Compound, Symmetry, Case, Theory, Result
Hf3AlN, Cmcm, -, DFT-LDA, DOS near EF (about ±0.4 eV) 0.535 states/eV per atom
orthorhombic MoCaO3, -, -, r2SCAN+SOC, DOS near EF (about ±0.4 eV) 0.499 states/eV per atom
TaZr5Sb2, "C2/c, monoclinic", "As_{Sb} defect, 1 in 8", r2SCAN+SOC, DOS near EF (about ±0.4 eV) 0.761 states/eV per atom
ZnCuBa2O4, "P4/mmm, tetragonal", -, optPBE-vdW, DOS near EF (about ±0.4 eV) 0.096 states/eV per atom
1T-PdSe2, P-3m1, -, r2SCAN+D3(BJ), DOS near EF (about ±0.4 eV) 0.370 states/eV per atom
Ir2Pu, "Fd-3m, cubic", "La_{Pu} defect, 1 in 8", DFT-LDA, DOS near EF (about ±0.4 eV) 2.016 states/eV per atom; spin polarization ratio near the Fermi energy 68.45 %; net magnetic moment of the simulation cell (spin only) 33.25 μB; maximum site-projected spin moment 4.685 μB
PbO2, "Pnma, orthorhombic", "Ru_{Pb} defect, 1 in 8", GGA-PBEsol, DOS near EF (about ±0.4 eV) 0.171 states/eV per atom
Al3PtIrMo3, "R3, rhombohedral", -, r2SCAN+SOC, DOS near EF (about ±0.4 eV) 0.761 states/eV per atom